According to DFT (PBE), LaNi4Cu (P-6m2, no. 187) has a total magnetic moment per atom of 0.1 μB/atom.